{"compound": "Hg0.625Mg0.375Se0.125Te0.875/Cd0.4375Mg0.5625Te on CdTe(001)", "method": "HSE06+SOC", "electron barrier from the first layer into the second [eV]": 1.052, "hole barrier from the first layer into the second [eV]": 0.429, "calculated first layer's gap [eV]": 0.658, "calculated second layer's gap [eV]": 2.139}
{"compound": "Zn₀.₈₇₅Mg₀.₁₂₅S₀.₃₁₂₅Se₀.₆₈₇₅/ZnS₀.₁₈₇₅Se₀.₅₆₂₅Te₀.₂₅ heterojunction, (001) orientation, at the in-plane lattice constant of GaAs", "method": "HSE06+SOC", "electron barrier from the first layer into the second [eV]": -0.004, "hole barrier from the first layer into the second [eV]": -0.616, "calculated first layer's gap [eV]": 2.591, "calculated second layer's gap [eV]": 1.971}
{"compound": "Zn0.25Mg0.75Se/Hg0.3125Cd0.6875S on InP(001)", "method": "HSE06+SOC", "electron barrier from the first layer into the second [eV]": -1.368, "hole barrier from the first layer into the second [eV]": -0.267, "calculated first layer's gap [eV]": 3.108, "calculated second layer's gap [eV]": 1.474}
{"compound": "Cd₀.₉₃₇₅Mg₀.₀₆₂₅S₀.₉₃₇₅Te₀.₀₆₂₅/Hg₀.₅₆₂₅Mg₀.₄₃₇₅S₀.₇₅Se₀.₂₅ heterojunction, (110) orientation, at the in-plane lattice constant of InP", "method": "HSE06+SOC", "electron barrier from the first layer into the second [eV]": -0.347, "hole barrier from the first layer into the second [eV]": 0.076, "calculated first layer's gap [eV]": 1.884, "calculated second layer's gap [eV]": 1.612}
{"compound": "Zn₀.₄₃₇₅Mg₀.₅₆₂₅Se/In₀.₃₇₅Al₀.₁₈₇₅Ga₀.₄₃₇₅As heterojunction, (110) orientation, at the in-plane lattice constant of InP", "method": "HSE06+SOC", "remark": "this method failed a lab check: barrier for electrons", "electron barrier from the first layer into the second [eV]": -0.489}
{"compound": "Al0.25Ga0.75As0.625Sb0.375/Al0.8125Ga0.1875As0.625Sb0.375 on Al0.5Ga0.5As(110)", "method": "HSE06+SOC", "electron barrier from the first layer into the second [eV]": -0.223, "hole barrier from the first layer into the second [eV]": 0.220, "calculated first layer's gap [eV]": 0.981, "calculated second layer's gap [eV]": 0.978}
{"compound": "InAs/In0.3125Al0.25Ga0.4375As0.125Sb0.875 on InAs0.6875Sb0.3125(110)", "method": "HSE06+SOC", "remark": "a layer has next to no gap", "electron barrier from the first layer into the second [eV]": 0.960, "hole barrier from the first layer into the second [eV]": -0.384, "calculated first layer's gap [eV]": 0.005, "calculated second layer's gap [eV]": 0.581}
{"compound": "GaAs/AlAs0.25P0.75 on GaAs(110)", "method": "HSE06+SOC", "electron barrier from the first layer into the second [eV]": -0.133, "hole barrier from the first layer into the second [eV]": 0.812, "calculated first layer's gap [eV]": 1.304, "calculated second layer's gap [eV]": 1.983}
{"compound": "AlP₀.₁₂₅Sb₀.₈₇₅/Zn₀.₈₇₅Mg₀.₁₂₅Te heterojunction, (110) orientation, at the in-plane lattice constant of InAs", "method": "HSE06+SOC", "remark": "this method failed a lab check: barrier for electrons", "electron barrier from the first layer into the second [eV]": 0.152}
{"compound": "GaSb/InAs₀.₃₇₅P₀.₆₂₅ heterojunction, (001) orientation, at the in-plane lattice constant of InAs", "method": "HSE06+SOC", "electron barrier from the first layer into the second [eV]": -0.607, "hole barrier from the first layer into the second [eV]": 0.725, "calculated first layer's gap [eV]": 0.610, "calculated second layer's gap [eV]": 0.728}
{"compound": "ZnS0.3125Se0.6875/Hg0.5625Mg0.4375S on GaAs(001)", "method": "HSE06+SOC", "electron barrier from the first layer into the second [eV]": -1.075, "hole barrier from the first layer into the second [eV]": 0.378, "calculated first layer's gap [eV]": 2.455, "calculated second layer's gap [eV]": 1.757}
{"compound": "In0.4375Al0.5625As/In0.0625Ga0.9375As on GaAs(001)", "method": "HSE06+SOC", "electron barrier from the first layer into the second [eV]": -0.277, "hole barrier from the first layer into the second [eV]": -0.200, "calculated first layer's gap [eV]": 1.669, "calculated second layer's gap [eV]": 1.191}
{"compound": "GaAs/In₀.₄₃₇₅Ga₀.₅₆₂₅P heterojunction, (001) orientation, at the in-plane lattice constant of Al₀.₂₅Ga₀.₇₅As", "method": "HSE06+SOC", "electron barrier from the first layer into the second [eV]": 0.192, "hole barrier from the first layer into the second [eV]": 0.459, "calculated first layer's gap [eV]": 1.295, "calculated second layer's gap [eV]": 1.945}
{"compound": "Si0.5625Ge0.4375/Si0.90625Sn0.09375 on Si0.5Ge0.5(001)", "method": "HSE06+SOC", "electron barrier from the first layer into the second [eV]": -0.197, "hole barrier from the first layer into the second [eV]": 0.081, "calculated first layer's gap [eV]": 0.955, "calculated second layer's gap [eV]": 0.839}
{"compound": "Cd₀.₁₂₅Mg₀.₈₇₅S/Zn₀.₉₃₇₅Mg₀.₀₆₂₅Se heterojunction, (110) orientation, at the in-plane lattice constant of GaAs", "method": "HSE06+SOC", "electron barrier from the first layer into the second [eV]": -0.325, "hole barrier from the first layer into the second [eV]": -1.358, "calculated first layer's gap [eV]": 4.055, "calculated second layer's gap [eV]": 2.373}
{"compound": "KNbO3/CaZrO3 on KTaO3(001)", "method": "a dielectric-dependent hybrid+SOC", "remark": "this method failed a lab check: barrier for electrons", "electron barrier from the first layer into the second [eV]": 2.768}